Relaxed structures from a DFT study of these cases:
- (2,4-dimethylpentadienyl)(ethylcyclopentadienyl)ruthenium adsorbed on amorphous MoO3 with 4.1 OH per nm² (a model of molybdenum's native oxide)
- the reaction Ru(EtCp)(dmpd) → RuC14H20* (in which its Ru-C bond parts; Ru(EtCp)(dmpd) = (2,4-dimethylpentadienyl)(ethylcyclopentadienyl)ruthenium) on amorphous MoO3 with 4.1 OH per nm² (a model of molybdenum's native oxide)
- the reaction O-H* + Ru(EtCp)(dmpd) → O-Ru(EtCp)* + Hdmpd (Ru(EtCp)(dmpd) = (2,4-dimethylpentadienyl)(ethylcyclopentadienyl)ruthenium) on amorphous MoO3 with 4.1 OH per nm² (a model of molybdenum's native oxide)
- the reaction O-H* + Ru(EtCp)(dmpd) → O-Ru(dmpd)* + EtCpH (Ru(EtCp)(dmpd) = (2,4-dimethylpentadienyl)(ethylcyclopentadienyl)ruthenium) on amorphous MoO3 with 4.1 OH per nm² (a model of molybdenum's native oxide)

They can include metastable forms and reference structures, such as a clean host or a free molecule. Learned potentials proposed many of the starting structures, and made any amorphous part.

A slab (C7H16Mo24O75Ru), relaxed in r2SCAN+rVV10 with the first 43 atoms held:
123
Lattice="13 0 0 -6.5 11.2583 0 0 0 35" pbc="T T F"
O -2.15 4.494 6
O -0.95 9.185 7.228
O 8.567 1.091 7.396
Mo -2.117 4.834 7.626
O -1.539 6.527 7.747
O 6.435 5.624 7.984
O 9.152 5.327 8.115
O -0.499 4.086 8.322
O 10.257 3.019 8.43
O 5.812 8.746 8.506
O 2.169 2.164 8.592
O 3.189 4.625 8.637
Mo -1.074 8.255 8.609
O 0.763 7.199 8.722
Mo 8.962 1.84 8.828
O 2.924 8.847 8.979
O 7.749 3.328 9.081
Mo 7.602 5.463 9.164
O -2.623 8.65 9.317
O 4.824 2.537 9.488
Mo 2.947 3.269 9.6
O 0.022 9.267 9.84
O 9.829 0.616 9.915
O -0.38 1.605 9.936
O 7.693 7.056 9.885
Mo 1.635 8.255 9.87
Mo -0.29 3.282 9.985
O -5.095 9.765 10.029
O 7.378 1.193 10.089
Mo 6.277 8.704 10.109
O -2.503 11.09 10.23
Mo 6.331 2.698 10.397
O 1.331 3.843 10.587
O 6.424 4.612 10.554
O -1.199 6.78 10.633
O 5.244 7.024 10.683
O 5.21 9.742 10.908
Mo -3.538 9.984 10.949
O 9.081 5.018 10.977
O -1.529 3.874 11.064
O 2.178 7.141 11.236
O 3.85 4.557 11.278
O 2.118 9.838 11.312
O 2.984 2.08 11.439
Mo 8.934 0.262 11.614
O 9.048 2.449 11.668
Mo 4.901 5.768 11.879
O -2.682 8.62 12.012
O 6.054 2.519 12.074
Mo 9.687 4.008 12.262
Mo -1.507 7.245 12.256
O 7.304 8.262 12.339
O -4.097 10.909 12.332
O 10.176 0.242 12.722
O 7.33 0.397 12.743
O 0.167 7.727 12.788
O -2.18 5.799 12.963
Mo 2.633 1.704 13.104
O 0.739 1.892 13.111
O 6.155 5.206 13.084
O 3.885 6.637 13.076
Mo 1.912 6.973 13.207
O 11.197 3.102 13.39
O 4.575 0.956 13.499
O 8.613 4.294 13.62
O 1.424 5.442 13.698
O 3.097 3.097 13.927
Mo 6.271 1.23 13.971
Mo 7.321 8.258 14.08
Mo -0.64 2.143 14.388
O 2.149 7.95 14.604
O -1.79 8.081 14.6
O 8.365 1.744 14.692
O 6.095 3.019 14.654
O 7.616 6.575 14.747
O 5.816 8.952 14.653
O 11.889 0.53 14.824
O 2.241 0.585 14.831
O -4.368 9.172 14.794
Mo 6.741 4.756 14.868
H 2.869 9.193 15.091
O 6.288 0.236 15.356
O 3.417 10.001 15.366
O 0.393 2.784 15.654
O 5.508 5.41 15.784
H -1.615 10.899 15.8
O 10.763 2.804 15.871
H 8.958 6.58 15.924
Mo 9.037 2.617 16.044
O 7.985 4.2 16.189
Mo -2.34 8.367 16.21
O -2.394 10.417 16.186
Mo 4.964 10.093 16.296
H 0.184 5.43 16.447
Mo -4.373 10.995 16.358
O 6.898 10.5 16.525
H 3.532 4.728 16.63
H 1.972 5.712 16.587
O -3.344 6.825 16.565
H 4.115 3.022 16.716
C 1.103 5.204 16.981
C 3.439 3.773 17.125
O -1.022 8.134 17.221
O 4.992 8.681 17.194
Ru 1.495 3.142 17.312
O 2.091 1.111 17.414
O -3.91 9.285 17.446
O 10.967 0.079 17.545
O 8.824 1.661 17.456
H 10.165 0.666 17.584
H -4.652 8.705 17.652
H -1.188 4.963 18.293
C 0.952 4.885 18.354
C 3.181 3.656 18.538
H 4.304 1.851 18.797
C -0.384 5.025 19.027
C 2.012 4.238 19.089
C 3.989 2.716 19.382
H -0.449 6.016 19.486
H 4.896 3.224 19.723
H -0.542 4.274 19.802
H 1.769 3.938 20.106
H 3.44 2.366 20.256

A slab (C7H16Mo24O75Ru), relaxed in r2SCAN+rVV10 with the first 43 atoms held:
123
Lattice="13 0 0 -6.5 11.2583 0 0 0 35" pbc="T T F"
O -2.15 4.494 6
O -0.95 9.185 7.228
O 8.567 1.091 7.396
Mo -2.117 4.834 7.626
O -1.539 6.527 7.747
O 6.435 5.624 7.984
O 9.152 5.327 8.115
O -0.499 4.086 8.322
O 10.257 3.019 8.43
O 5.812 8.746 8.506
O 2.169 2.164 8.592
O 3.189 4.625 8.637
Mo -1.074 8.255 8.609
O 0.763 7.199 8.722
Mo 8.962 1.84 8.828
O 2.924 8.847 8.979
O 7.749 3.328 9.081
Mo 7.602 5.463 9.164
O -2.623 8.65 9.317
O 4.824 2.537 9.488
Mo 2.947 3.269 9.6
O 0.022 9.267 9.84
O 9.829 0.616 9.915
O -0.38 1.605 9.936
O 7.693 7.056 9.885
Mo 1.635 8.255 9.87
Mo -0.29 3.282 9.985
O -5.095 9.765 10.029
O 7.378 1.193 10.089
Mo 6.277 8.704 10.109
O -2.503 11.09 10.23
Mo 6.331 2.698 10.397
O 1.331 3.843 10.587
O 6.424 4.612 10.554
O -1.199 6.78 10.633
O 5.244 7.024 10.683
O 5.21 9.742 10.908
Mo -3.538 9.984 10.949
O 9.081 5.018 10.977
O -1.529 3.874 11.064
O 2.178 7.141 11.236
O 3.85 4.557 11.278
O 2.118 9.838 11.312
O 3.057 2.1 11.463
Mo 8.961 0.26 11.611
O 9.064 2.446 11.714
Mo 4.888 5.775 11.877
O -2.723 8.585 11.98
O 6.042 2.493 12.074
Mo 9.666 4.036 12.29
Mo -1.514 7.24 12.257
O -4.086 10.909 12.333
O 7.179 8.227 12.392
O 10.202 0.226 12.721
O 7.342 0.366 12.72
O 0.162 7.745 12.766
O 0.803 2.001 13
O -2.154 5.773 12.957
Mo 2.782 1.704 13.134
O 6.114 5.167 13.091
O 3.889 6.662 13.073
Mo 1.912 7.008 13.201
O 11.161 3.125 13.546
O 4.563 0.9 13.617
O 8.577 4.364 13.604
O 1.424 5.476 13.696
Mo 6.381 1.185 14.017
O 3.141 3.12 13.974
Mo 7.166 8.286 14.129
Mo -0.505 2.187 14.269
O -1.847 8.094 14.45
O 8.281 1.838 14.591
O 2.141 8.01 14.579
O 2.05 0.636 14.75
O 6.013 2.984 14.731
O 5.691 9.093 14.685
O 11.951 0.615 14.808
O 7.345 6.631 14.842
O -4.46 9.136 14.804
Mo 6.519 4.747 14.912
H -2.239 10.88 14.926
H 2.781 9.357 15.074
O 6.437 0.116 15.3
O 3.29 10.185 15.336
O 0.283 2.946 15.635
O 5.211 5.332 15.766
O -2.496 10.511 15.796
H 0.897 5.658 16.012
H 8.851 6.68 15.966
Mo -2.39 8.473 16.047
Mo 8.72 2.66 16.123
O 7.842 4.36 16.197
Mo 4.869 10.25 16.229
O 10.444 2.679 16.326
Mo -4.444 11.062 16.311
O -3.392 6.964 16.515
O 6.895 10.504 16.575
H -1.192 5.114 16.937
C 1.455 5.355 16.891
H 2.413 5.846 16.994
O -1.055 8.306 17.044
H 10.959 1.311 17.061
Ru 1.632 3.251 17.2
O 2.134 1.219 17.308
O 4.793 8.939 17.26
O 11.061 0.374 17.392
O 8.076 1.755 17.39
O -3.744 9.494 17.441
H 3.742 4.837 17.754
H -4.423 8.932 17.832
H 4.282 3.118 17.972
C 0.663 4.953 17.996
C -0.829 5.102 17.964
C 3.471 3.838 18.061
H -1.102 6.061 18.415
H -1.337 4.302 18.504
C 2.533 3.57 19.094
C 1.225 4.156 19.054
H 3.457 1.727 19.677
H 0.51 3.755 19.767
C 2.766 2.464 20.083
H 1.839 1.96 20.362
H 3.217 2.878 20.99

A slab (C7H16Mo24O75Ru), relaxed in r2SCAN+rVV10 with the first 43 atoms held:
123
Lattice="13 0 0 -6.5 11.2583 0 0 0 35" pbc="T T F"
O -2.151 4.494 6
O -0.95 9.185 7.228
O 8.567 1.091 7.396
Mo -2.117 4.834 7.626
O -1.539 6.527 7.747
O 6.435 5.624 7.984
O 9.152 5.327 8.115
O -0.499 4.087 8.322
O 10.257 3.019 8.429
O 5.813 8.746 8.506
O 2.169 2.164 8.592
O 3.189 4.625 8.637
Mo -1.074 8.255 8.609
O 0.763 7.199 8.722
Mo 8.963 1.84 8.828
O 2.924 8.847 8.979
O 7.749 3.328 9.081
Mo 7.602 5.463 9.164
O -2.623 8.65 9.317
O 4.824 2.537 9.488
Mo 2.947 3.269 9.6
O 0.022 9.267 9.84
O 9.829 0.616 9.915
O -0.38 1.605 9.936
O 7.693 7.056 9.885
Mo 1.635 8.255 9.87
Mo -0.291 3.282 9.985
O -5.095 9.765 10.029
O 7.378 1.193 10.089
Mo 6.277 8.704 10.109
O -2.503 11.09 10.23
Mo 6.331 2.698 10.397
O 1.331 3.843 10.587
O 6.424 4.612 10.554
O -1.199 6.78 10.633
O 5.244 7.024 10.683
O 5.21 9.742 10.908
Mo -3.538 9.984 10.949
O 9.081 5.018 10.977
O -1.529 3.874 11.064
O 2.178 7.141 11.236
O 3.85 4.557 11.278
O 2.118 9.838 11.312
O 2.998 2.035 11.425
Mo 9.028 0.243 11.628
O 9.087 2.433 11.655
Mo 4.917 5.749 11.907
O -2.734 8.577 11.968
O 5.963 2.455 12.053
Mo 9.701 4.008 12.224
Mo -1.51 7.235 12.255
O -4.079 10.899 12.358
O 7.041 8.344 12.522
O 10.296 0.184 12.717
O 0.157 7.745 12.747
O 7.525 0.514 12.804
O -2.137 5.753 12.952
Mo 2.676 1.707 13.105
O 0.802 2.021 13.079
O 3.843 6.624 13.083
O 6.09 5.168 13.186
Mo 2.001 7.291 13.248
O 11.155 3.086 13.386
O 8.621 4.369 13.539
O 4.553 0.785 13.625
O 3.251 3.117 13.826
Mo 6.296 1.182 13.97
O 2.374 8.754 14.012
Mo 7.099 8.41 14.255
Mo -0.528 2.438 14.373
O -1.854 8.058 14.397
O 1.441 6.177 14.475
O 6.676 2.836 14.595
O -4.437 9.162 14.845
O 2.207 0.781 14.941
Mo 6.982 4.731 14.934
O 7.263 6.725 14.941
H -2.202 10.82 14.871
O 5.736 9.284 14.971
H 3.105 9.882 14.959
O 12.228 0.846 15.068
O 6.601 0.217 15.311
O 0.433 3.581 15.264
H 4.052 6.608 15.396
O 3.482 10.488 15.639
H 3.42 4.347 15.707
O -2.379 10.441 15.765
O 10.89 2.998 16.001
O 8.434 4.555 16.033
O 5.737 4.79 16.046
Mo -2.34 8.444 16
O -1.167 5.515 16.087
H 8.687 6.851 16.061
Ru 0.917 5.266 16.341
H 3.255 7.904 16.325
O -3.406 6.861 16.434
C 3.737 6.929 16.385
Mo -2.632 4.637 16.533
Mo 5.066 10.638 16.528
Mo -4.224 11.14 16.467
C 2.879 4.547 16.622
O -5.937 10.737 16.81
O -0.968 8.262 16.935
H 11.027 1.732 16.979
C 2.862 5.909 17.036
H 4.639 7.042 16.994
H 2.891 3.722 17.321
O -3.63 9.386 17.422
O 11.161 0.875 17.497
O 2.69 1.034 17.615
O 4.972 9.457 17.717
H -4.316 8.883 17.873
C 1.888 6.396 17.955
H 1.865 7.471 18.107
C 0.62 4.277 18.191
O 10.322 4.54 18.215
H 1.408 3.553 18.346
H -0.369 3.885 18.41
C 0.792 5.663 18.487
H -1.255 6.102 18.966
H -0.157 7.493 19.132
C -0.252 6.416 19.25
H -0.133 6.164 20.308

A slab (C7H16Mo24O75Ru), relaxed in r2SCAN+rVV10 with the first 43 atoms held:
123
Lattice="13 0 0 -6.5 11.2583 0 0 0 35" pbc="T T F"
O -2.151 4.494 6
O -0.95 9.185 7.228
O 8.567 1.091 7.396
Mo -2.117 4.834 7.626
O -1.539 6.527 7.747
O 6.435 5.624 7.984
O 9.152 5.327 8.115
O -0.499 4.087 8.322
O 10.257 3.019 8.429
O 5.813 8.746 8.506
O 2.169 2.164 8.592
O 3.189 4.625 8.637
Mo -1.074 8.255 8.609
O 0.763 7.199 8.722
Mo 8.963 1.84 8.828
O 2.924 8.847 8.979
O 7.749 3.328 9.081
Mo 7.602 5.463 9.164
O -2.623 8.65 9.317
O 4.824 2.537 9.488
Mo 2.947 3.269 9.6
O 0.022 9.267 9.84
O 9.829 0.616 9.915
O -0.38 1.605 9.936
O 7.693 7.056 9.885
Mo 1.635 8.255 9.87
Mo -0.291 3.282 9.985
O -5.095 9.765 10.029
O 7.378 1.193 10.089
Mo 6.277 8.704 10.109
O -2.503 11.09 10.23
Mo 6.331 2.698 10.397
O 1.331 3.843 10.587
O 6.424 4.612 10.554
O -1.199 6.78 10.633
O 5.244 7.024 10.683
O 5.21 9.742 10.908
Mo -3.538 9.984 10.949
O 9.081 5.018 10.977
O -1.529 3.874 11.064
O 2.178 7.141 11.236
O 3.85 4.557 11.278
O 2.118 9.838 11.312
O 3.016 2.034 11.423
Mo 9.049 0.238 11.636
O 9.134 2.427 11.644
Mo 4.912 5.755 11.904
O -2.744 8.566 11.966
O 5.973 2.454 12.054
Mo 9.707 4.01 12.224
Mo -1.523 7.232 12.254
O -4.072 10.898 12.355
O 7.076 8.364 12.524
O 10.325 0.166 12.714
O 0.152 7.744 12.74
O 7.572 0.54 12.811
O -2.146 5.749 12.949
Mo 2.754 1.719 13.113
O 0.824 2.016 13.06
O 3.815 6.622 13.097
O 6.082 5.212 13.163
Mo 1.981 7.256 13.232
O 11.186 3.096 13.433
O 8.595 4.331 13.522
O 4.536 0.831 13.636
O 3.243 3.178 13.796
Mo 6.326 1.184 13.987
O 2.329 8.702 14.033
Mo -0.475 2.385 14.339
Mo 7.126 8.43 14.259
O 1.41 6.085 14.405
O -1.878 8.078 14.404
O 6.715 2.78 14.631
O 2.201 0.827 14.939
Mo 6.992 4.776 14.921
O -4.432 9.219 14.861
H -2.194 10.862 14.878
O 12.2 0.813 15.013
O 7.307 6.763 14.962
O 5.734 9.274 14.971
H 3.116 9.877 14.951
O 6.592 0.15 15.287
O 0.46 3.487 15.339
H 4.024 6.62 15.422
H 3.377 4.364 15.642
O 3.476 10.446 15.666
O -2.379 10.488 15.772
O 8.546 4.598 16.035
O 5.745 4.753 16.028
O -1.225 5.491 16.018
Mo -2.331 8.482 16.017
O 10.903 2.917 16.105
H 8.718 6.898 16.112
Ru 0.834 5.242 16.316
C 3.694 6.913 16.415
H 3.212 7.889 16.38
O -3.398 6.971 16.532
Mo 5.08 10.586 16.533
Mo -4.222 11.177 16.462
C 2.836 4.536 16.562
Mo 10.347 4.548 16.569
O -5.933 10.744 16.791
O -0.941 8.281 16.931
H 11.051 1.701 16.981
C 2.822 5.871 17.03
H 4.587 7.007 17.039
H 2.801 3.68 17.22
O 11.193 0.822 17.494
O -3.598 9.466 17.451
O 2.652 1.091 17.606
O 4.996 9.4 17.718
H -4.278 8.941 17.886
C 1.842 6.321 17.961
H 1.807 7.397 18.116
C 0.539 4.225 18.16
H 1.327 3.49 18.251
O 10.308 4.533 18.261
H -0.45 3.836 18.378
C 0.736 5.596 18.486
H -1.298 6.038 19.007
H -0.193 7.43 19.141
C -0.289 6.354 19.267
H -0.144 6.105 20.323

A slab (C14H26Mo24O75Ru), relaxed in r2SCAN+rVV10 with the first 43 atoms held:
140
Lattice="13 0 0 -6.5 11.2583 0 0 0 35" pbc="T T F"
O -2.15 4.494 6
O -0.95 9.185 7.228
O 8.567 1.091 7.396
Mo -2.117 4.834 7.626
O -1.539 6.527 7.747
O 6.435 5.624 7.984
O 9.152 5.327 8.115
O -0.499 4.086 8.322
O 10.257 3.019 8.43
O 5.812 8.746 8.506
O 2.169 2.164 8.592
O 3.189 4.625 8.637
Mo -1.074 8.255 8.609
O 0.763 7.199 8.722
Mo 8.962 1.84 8.828
O 2.924 8.847 8.979
O 7.749 3.328 9.081
Mo 7.602 5.463 9.164
O -2.623 8.65 9.317
O 4.824 2.537 9.488
Mo 2.947 3.269 9.6
O 0.022 9.267 9.84
O 9.829 0.616 9.915
O -0.38 1.605 9.936
O 7.693 7.056 9.885
Mo 1.635 8.255 9.87
Mo -0.29 3.282 9.985
O -5.095 9.765 10.029
O 7.378 1.193 10.089
Mo 6.277 8.704 10.109
O -2.503 11.09 10.23
Mo 6.331 2.698 10.397
O 1.331 3.843 10.587
O 6.424 4.612 10.554
O -1.199 6.78 10.633
O 5.244 7.024 10.683
O 5.21 9.742 10.908
Mo -3.538 9.984 10.949
O 9.081 5.018 10.977
O -1.529 3.874 11.064
O 2.178 7.141 11.236
O 3.85 4.557 11.278
O 2.118 9.838 11.312
O 3.049 2.037 11.433
Mo 9.043 0.255 11.633
O 9.088 2.442 11.69
Mo 4.893 5.773 11.893
O -2.734 8.567 11.974
O 5.96 2.436 12.051
Mo 9.697 4.034 12.256
Mo -1.511 7.23 12.257
O -4.079 10.886 12.359
O 7.038 8.315 12.482
O 10.329 0.191 12.7
O 7.558 0.527 12.834
O 0.15 7.776 12.753
O -2.116 5.73 12.938
O 0.868 1.947 13.024
Mo 2.802 1.688 13.117
O 6.071 5.156 13.124
O 3.9 6.712 13.082
Mo 1.977 7.207 13.209
O 11.096 3.029 13.475
O 4.541 0.727 13.616
O 8.609 4.379 13.608
O 3.311 3.122 13.834
Mo 6.302 1.125 14.003
O 1.52 5.807 14.034
Mo -0.51 2.233 14.224
Mo 7.069 8.396 14.218
O 2.266 8.479 14.323
O -1.89 7.982 14.434
O 6.653 2.789 14.601
Mo 6.928 4.676 14.794
O -4.474 9.154 14.844
O 7.176 6.735 14.912
O 5.697 9.292 14.913
H -2.204 10.696 14.894
O 2.241 0.808 14.967
O 12.012 0.752 15.028
H 2.974 9.608 15.125
O 6.617 0.193 15.366
O 0.088 3.313 15.403
H -0.838 4.724 15.743
O 3.397 10.281 15.735
H 2.647 4.521 15.793
O -2.39 10.35 15.793
O 5.504 4.787 15.885
H 3.423 6.48 15.888
O -1.558 5.341 16.011
H 8.521 6.845 15.958
Mo -2.443 8.34 16.025
O 8.141 4.592 16.253
O -3.611 6.857 16.429
Mo 5.026 10.496 16.506
Mo -4.237 11.089 16.453
O 10.335 2.917 16.675
H 2.773 2.95 16.675
O -5.965 10.777 16.748
C 2.673 4.027 16.763
Mo 9.94 4.586 16.828
C 3.533 6.582 16.975
O -1.146 8.069 17.043
H 1.764 8.815 17.042
H 10.831 1.546 17.23
H 4.193 7.426 17.166
H 7.147 2.557 17.347
O -3.725 9.332 17.428
Ru 4.575 4.794 17.492
O 11.112 0.649 17.592
C 1.631 4.448 17.641
C 2.206 6.816 17.573
O 2.734 0.9 17.668
H 0.311 2.792 17.703
O 5.12 9.266 17.653
C 1.315 5.807 17.842
H -4.45 8.819 17.799
C 1.872 8.213 17.951
H 6.058 1.44 18.149
C 6.716 2.297 18.318
C 0.857 3.433 18.403
H 0.39 6.049 18.355
O 9.947 4.92 18.488
H 0.945 8.285 18.515
H 2.701 8.661 18.505
H 7.31 5.171 18.734
C 5.903 3.443 18.827
H 8.428 1.089 18.864
H 1.539 2.76 18.929
C 6.324 4.795 18.968
H 0.154 3.879 19.105
H 3.911 2.508 19.163
C 4.522 3.399 19.196
C 7.85 1.919 19.275
H 8.53 2.76 19.426
C 5.221 5.575 19.435
C 4.106 4.704 19.619
H 5.239 6.636 19.639
H 3.135 4.979 20.001
H 7.46 1.62 20.249

A slab (C14H26Mo24O75Ru, net moment 2 μB), relaxed in r2SCAN+rVV10 with the first 43 atoms held:
140
Lattice="13 0 0 -6.5 11.2583 0 0 0 35" pbc="T T F"
O -2.151 4.494 6
O -0.95 9.185 7.228
O 8.567 1.091 7.396
Mo -2.117 4.834 7.626
O -1.539 6.527 7.747
O 6.435 5.624 7.984
O 9.152 5.327 8.115
O -0.499 4.087 8.322
O 10.257 3.019 8.429
O 5.813 8.746 8.506
O 2.169 2.164 8.592
O 3.189 4.625 8.637
Mo -1.074 8.255 8.609
O 0.763 7.199 8.722
Mo 8.963 1.84 8.828
O 2.924 8.847 8.979
O 7.749 3.328 9.081
Mo 7.602 5.463 9.164
O -2.623 8.65 9.317
O 4.824 2.537 9.488
Mo 2.947 3.269 9.6
O 0.022 9.267 9.84
O 9.829 0.616 9.915
O -0.38 1.605 9.936
O 7.693 7.056 9.885
Mo 1.635 8.255 9.87
Mo -0.291 3.282 9.985
O -5.095 9.765 10.029
O 7.378 1.193 10.089
Mo 6.277 8.704 10.109
O -2.503 11.09 10.23
Mo 6.331 2.698 10.397
O 1.331 3.843 10.587
O 6.424 4.612 10.554
O -1.199 6.78 10.633
O 5.244 7.024 10.683
O 5.21 9.742 10.908
Mo -3.538 9.984 10.949
O 9.081 5.018 10.977
O -1.529 3.874 11.064
O 2.178 7.141 11.236
O 3.85 4.557 11.278
O 2.118 9.838 11.312
O 3.049 2.06 11.461
Mo 9.034 0.246 11.625
O 9.105 2.451 11.697
Mo 4.9 5.769 11.889
O -2.703 8.596 11.985
O 5.973 2.426 12.052
Mo 9.685 4.04 12.267
Mo -1.503 7.238 12.257
O -4.088 10.901 12.347
O 7.153 8.291 12.375
O 10.344 0.196 12.658
O 7.566 0.511 12.846
O 0.159 7.742 12.773
O -2.14 5.756 12.947
O 0.847 2.024 13.017
Mo 2.778 1.7 13.138
O 6.125 5.169 13.058
O 3.9 6.683 13.098
Mo 1.965 7.073 13.22
O 11.11 3.105 13.529
O 4.525 0.762 13.647
O 8.594 4.381 13.592
O 3.279 3.113 13.899
O 1.473 5.596 13.857
Mo 6.301 1.135 14.002
Mo 7.072 8.388 14.106
Mo -0.505 2.266 14.249
O -1.887 8.043 14.478
O 2.184 8.203 14.498
O 6.648 2.751 14.646
O 5.633 9.249 14.644
O -4.522 9.183 14.79
O 11.959 0.734 14.927
O 2.098 0.768 14.917
Mo 6.821 4.755 14.853
O 7.195 6.738 14.886
H 2.79 9.54 14.983
H -2.254 10.78 14.984
O 6.552 0.127 15.328
O 3.262 10.373 15.302
O 0.081 3.235 15.524
O 5.406 4.799 15.747
H 8.564 6.851 15.899
O -2.506 10.414 15.858
H -0.879 4.625 15.966
Mo -2.466 8.398 16.06
O 8.168 4.551 16.23
O -1.575 5.272 16.219
Mo 4.809 10.449 16.245
O -3.603 6.886 16.427
Mo -4.445 11.049 16.407
O 6.84 10.623 16.635
H 4.195 6.668 16.779
O 10.29 2.898 16.986
Mo 9.864 4.571 16.981
H 2.69 5.67 17.007
O -1.184 8.155 17.102
H 5.997 7.007 17.203
O 4.742 9.069 17.203
H 10.686 1.455 17.256
H 4.001 2.652 17.377
O -3.869 9.328 17.415
O 10.895 0.48 17.455
H 6.686 3.002 17.462
C 3.527 6.181 17.472
O 2.38 0.905 17.629
H -4.592 8.762 17.705
H 7.476 6.4 18.106
C 6.419 6.645 18.129
C 4.58 2.957 18.235
C 5.997 3.134 18.282
O 9.688 5.023 18.611
Ru 5.003 5.071 18.681
C 3.37 6.608 18.801
H 1.446 5.669 19.008
H 1.978 3.055 19.105
H 1.468 7.4 19.279
C 5.869 6.978 19.382
C 4.046 3.221 19.537
C 2.026 6.475 19.456
C 6.345 3.547 19.598
C 4.464 7 19.633
H 7.342 3.795 19.931
C 2.633 3.038 19.978
H 2.754 0.876 20.088
C 5.146 3.611 20.365
H 7.713 6.565 20.4
H 2.094 6.318 20.533
H 2.34 3.864 20.632
C 6.785 7.114 20.567
C 2.462 1.711 20.725
H 4.2 7.141 20.677
H 7.047 8.169 20.692
H 1.419 1.573 21.011
H 5.073 3.897 21.405
H 6.324 6.771 21.494
H 3.074 1.69 21.629

A slab (C14H26Mo24O75Ru, net moment 2 μB), relaxed in r2SCAN+rVV10 with the first 43 atoms held:
140
Lattice="13 0 0 -6.5 11.2583 0 0 0 35" pbc="T T F"
O -2.151 4.494 6
O -0.95 9.185 7.228
O 8.567 1.091 7.396
Mo -2.117 4.834 7.626
O -1.539 6.527 7.747
O 6.435 5.624 7.984
O 9.152 5.327 8.115
O -0.499 4.087 8.322
O 10.257 3.019 8.429
O 5.813 8.746 8.506
O 2.169 2.164 8.592
O 3.189 4.625 8.637
Mo -1.074 8.255 8.609
O 0.763 7.199 8.722
Mo 8.963 1.84 8.828
O 2.924 8.847 8.979
O 7.749 3.328 9.081
Mo 7.602 5.463 9.164
O -2.623 8.65 9.317
O 4.824 2.537 9.488
Mo 2.947 3.269 9.6
O 0.022 9.267 9.84
O 9.829 0.616 9.915
O -0.38 1.605 9.936
O 7.693 7.056 9.885
Mo 1.635 8.255 9.87
Mo -0.291 3.282 9.985
O -5.095 9.765 10.029
O 7.378 1.193 10.089
Mo 6.277 8.704 10.109
O -2.503 11.09 10.23
Mo 6.331 2.698 10.397
O 1.331 3.843 10.587
O 6.424 4.612 10.554
O -1.199 6.78 10.633
O 5.244 7.024 10.683
O 5.21 9.742 10.908
Mo -3.538 9.984 10.949
O 9.081 5.018 10.977
O -1.529 3.874 11.064
O 2.178 7.141 11.236
O 3.85 4.557 11.278
O 2.118 9.838 11.312
O 3.044 2.063 11.462
Mo 9.035 0.253 11.627
O 9.113 2.436 11.683
Mo 4.917 5.75 11.881
O -2.7 8.6 11.977
O 5.967 2.438 12.054
Mo 9.72 4.033 12.241
Mo -1.501 7.236 12.259
O -4.093 10.901 12.349
O 7.139 8.255 12.377
O 10.335 0.192 12.67
O 7.543 0.524 12.842
O 0.159 7.722 12.773
O 0.823 1.998 12.989
O -2.149 5.755 12.951
Mo 2.739 1.681 13.13
O 3.896 6.716 13.061
O 5.981 5.1 13.216
Mo 1.982 7.052 13.213
O 11.096 3.085 13.534
O 4.515 0.74 13.642
O 8.57 4.355 13.557
O 1.493 5.551 13.81
O 3.256 3.075 13.921
Mo 6.279 1.115 14.002
Mo 7.09 8.352 14.113
Mo -0.526 2.22 14.242
O -1.878 8.072 14.456
O 2.161 8.158 14.522
O 6.648 2.761 14.653
O 5.642 9.203 14.674
Mo 7.036 4.647 14.767
O 7.224 6.701 14.85
O -4.509 9.159 14.791
O 2.06 0.743 14.902
O 11.94 0.7 14.927
H 2.774 9.47 15.001
H -2.289 10.806 14.964
H 3.756 5.302 15.191
O 6.57 0.152 15.348
O 3.263 10.302 15.309
O 0.081 3.188 15.509
O -2.511 10.442 15.849
H -0.775 4.636 15.896
H 4.622 6.677 15.919
H 8.607 6.84 15.925
C 4.369 5.615 16.038
Mo -2.445 8.426 16.043
O 5.545 4.81 16.082
O 8.252 4.6 16.212
O -1.458 5.299 16.153
Mo 4.808 10.36 16.255
O -3.543 6.882 16.42
Mo -4.464 11.041 16.407
H 2.372 3.784 16.585
H 1.65 5.377 16.614
O 6.832 10.581 16.644
O 10.348 2.921 16.905
Mo 9.998 4.604 16.94
O -1.148 8.195 17.065
H 10.738 1.383 17.23
H 7.244 2.177 17.177
C 2.303 4.699 17.177
H 6.38 6.628 17.182
O 4.724 8.994 17.226
C 3.648 5.334 17.341
O -3.843 9.336 17.41
O 10.898 0.42 17.451
H 4.624 1.608 17.513
O 2.345 0.915 17.613
H -4.542 8.771 17.756
C 6.644 2.438 18.038
H 1.825 4.473 18.129
C 5.248 2.166 18.193
Ru 5.509 4.345 18.18
C 6.419 6.338 18.222
O 9.907 5.032 18.576
C 3.995 5.891 18.583
H 7.38 6.479 18.708
C 5.275 6.343 19.044
C 7.104 3.151 19.169
H 2.712 2.656 19.329
H 8.105 3.523 19.326
C 4.83 2.72 19.45
H 3.26 5.748 19.373
C 5.983 3.341 20.038
H 3.48 0.405 20.058
C 3.49 2.57 20.088
C 5.403 6.677 20.503
H 5.22 7.748 20.632
C 3.365 1.212 20.782
H 3.342 3.377 20.812
H 6.41 6.471 20.865
H 6.002 3.839 20.996
H 4.683 6.138 21.12
H 2.384 1.11 21.249
H 4.128 1.091 21.553
